First-principles data

When one impact of a neutral 50 eV Ar atom on H/Si(100)-(2×1) (two H per dimer, one on each atom) (75° off-normal incidence, trajectory 1.61 Å from H sitting 1.4 Å above the top and 0.75 Å from H sitting 1.4 Å above the top, 0 K substrate, depths referenced to the uppermost host atom, positive downward, negative above it) is calculated with r2SCAN molecular dynamics (remark: one trajectory, not a mean), the projectile KE after 175.3 fs is 35.86 eV.
We ran r2SCAN molecular dynamics on one impact of a neutral 25 eV Ar atom on SiO2(101) (α-cristobalite) with a surface Cl density of 4.9 nm⁻² (normal incidence, impact parameters 1.52 Å to Cl (1.5 Å above the surface) and 1.48 Å to Si (0.5 Å below), slab at 0 K, depth measured from the topmost host atom, positive inward) (remark: one trajectory, not a mean) and found that its projectile KE after 34 fs is 13.74 eV, its projectile KE after 42 fs is 13.30 eV, its projectile KE after 58.5 fs is 9.59 eV, its projectile KE after 83.8 fs is 4.22 eV, its projectile KE after 115.4 fs is 2.01 eV and its projectile KE after 198.5 fs is 0.36 eV.